Calculated properties

formula  space group  system  functional  result
orthorhombic Au1 Pt1 Sc2  Pmc2₁, orthorhombic  197Au Mössbauer spectrum  r²SCAN  quadrupolar splitting for Au -2.36 mm/s; EFG tensor eigenvalue Vzz for Au -20.0 ×10²¹ V/m²; η of the EFG at Au 0.86
orthorhombic Ir1 Nb3 Ru2  Cmmm, orthorhombic  193Ir Mössbauer spectrum  r²SCAN  quadrupolar splitting for Ir 0.85 mm/s; EFG tensor eigenvalue Vzz for Ir 5.50 ×10²¹ V/m²; η of the EFG at Ir 0.03
orthorhombic Hf2 Ir1 Si2  Immm, orthorhombic  193Ir Mössbauer spectrum  r²SCAN  quadrupolar splitting for Ir 1.70 mm/s; EFG tensor eigenvalue Vzz for Ir 11.0 ×10²¹ V/m²; η of the EFG at Ir 0.11
tetragonal Ir1 Mg1 Pt1 Sc1  P4mm, tetragonal  193Ir Mössbauer spectrum  r²SCAN  quadrupolar splitting for Ir -1.28 mm/s; EFG tensor eigenvalue Vzz for Ir -8.29 ×10²¹ V/m²; η of the EFG at Ir 0.00